We ran DFT (PBEsol) on neutral Pt on the Mn site (Pt_Mn) in MnPt2Cu5 (#55) (32-atom simulation cell, with respect to the elemental phases) and found that its defect formation energy is 0.2 eV.

When Zr2SeTe3 (#6) is calculated with rev-vdW-DF2, the volume is 29 Å³ per atom.

When Pt7Cu2 (P-31m) is calculated with DFT-LDA, the average DOS within approximately ±0.4 eV of the Fermi level is 1.104 states/eV per atom.

When the (100) surface of Ti7Rh (Immm) (6.1 Å film) is calculated with r2SCAN meta-GGA, the work function φ is 3.5 eV.

When As substituting for Si in Zn2SiO4 (I-42d) (1 in 6) is calculated with DFT (PBEsol), the substitution energy is 6.0 eV.

We ran DFT (PBEsol) on Hf incorporated on the La sublattice (Hf_La) in Ba2LaTaO6 (#148) (1-in-4 replacement) and found that its substitution energy is 0.6 eV.

When Cs3K3Te2SSe3 (R3) is calculated with TASK (remark: doubtful), the hole conductivity effective mass (directional harmonic mean) is 3.671 mₑ.

We ran r2SCAN meta-GGA on neutral Ti on the Zn site (Ti_Zn) in Ti2Ni9Zn (#123) (simulation box of 48 atoms) and found that its average outward displacement of the defect's nearest neighbors is 0.005 Å and its maximum host-atom displacement Δr_max is 0.026 Å.

We ran SG4 on the (10-10) surface of Sc3Pt2Ag3 (P-62m) (18.8 Å film) and found that its work function φ is 3.6 eV.

We ran DFT (PBEsol) on Cr incorporated on the Ta sublattice (Cr_Ta) (6-fold site) in TaN (tantalum nitride) (#189) (doped with 16.7% chromium) and found that its average DOS within approximately ±0.4 eV of the Fermi level is 0.339 states/eV per atom, its spin polarization near the Fermi level is 47.50 %, its total spin magnetic moment of the cell is 1.022 μB and its highest spin magnetic moment among all atomic sites is 1.052 μB.

When Mg incorporated on the Mo sublattice (Mg_Mo) (site 1 of 2) in beta′-molybdenum trioxide (#14) (1-in-8 replacement) is calculated with r2SCAN meta-GGA, the total spin magnetic moment of the cell is 4 μB and the highest spin magnetic moment among all atomic sites is 1.469 μB.

When Hf3Rh2PdAl3 (P31m) is calculated with r2SCAN+SOC, the average DOS within approximately ±0.4 eV of the Fermi level is 0.439 states/eV per atom.

We ran SOGGA on Ni incorporated on the Cr sublattice (Ni_Cr) (site 2 of 2) in MnCr2SnO6 (#146) (1-in-8 replacement) and found that its total spin magnetic moment of the cell is 4 μB and its highest spin magnetic moment among all atomic sites is 4.308 μB.

We ran r2SCAN meta-GGA on Ag incorporated on the Pd sublattice (Ag_Pd) (site 2 of 4) in Co3Pd2 (#156) (doped with 8.33% silver) and found that its lattice parameter a is 2.643 Å, its unit-cell parameter c is 21.03 Å, its average bond length at the dopant site (12 nearest neighbors) is 2.708 Å and its per-atom volume change ΔV/V0 is 0.466 %.

When the (10-10) surface of CsCaI3 (R-3c) (7.5 Å film) is calculated with r2SCAN meta-GGA, the ionization potential is 6.1 eV.

We ran mBEEF on a 2D sheet of Li2PtBr6 (#162) (3-layer stack) and found that its calculated band gap Eg is 2.3 eV.

When Zn2ZrGe2(0 0 1) surface (#63) (d_slab = 5.7 Å) is calculated with HISS (remark: doubtful: it includes the strain energy of another functional's geometry), the γ_surf is 1.5 J/m2.

We ran HSE06+D3(BJ) on a sheet of V2CAs2 (R-3m) (1 layer) and found that its calculated band gap Eg is 0.0 eV.

We ran r2SCAN meta-GGA on neutral Ru on the Ni site (Ru_Ni) in BaNiRuGe2 (#119) (25-atom simulation cell, with respect to the elemental phases) and found that its defect formation energy is 0.2 eV.

When AgAu5Ge2 (#38) is calculated with r2SCAN-L (remark: doubtful: it includes the strain energy of another functional's geometry), the heat of formation is 0.1 eV/atom.

We ran vdW-DF3-opt2 on TlCuHfS3(1 1 0) surface (#63) (d_slab = 7.1 Å) and found that its calculated smallest direct gap is 1.396 eV.

We ran r2SCAN meta-GGA on In2GeSTe2 (#156) and found that its volume is 27 Å³ per atom.

When the (100) surface of Sc5AsTe5 (C2/m) (18.1 Å film) is calculated with r2SCAN meta-GGA, the ⟨dNN⟩ is 2.787 Å, the height difference between the highest and lowest nuclei in the film is 16.77 Å and the minimum interatomic distance is 2.603 Å.

We ran r2SCAN+rVV10 on neutral Co on the As site (Co_As) in CoBiAsO5 (#2) (simulation box of 32 atoms) and found that its calculated maximum bandgap in the neighbourhood of the Fermi energy is 0.303 eV and its calculated energy gap between occupied and unoccupied states is 0.000 eV.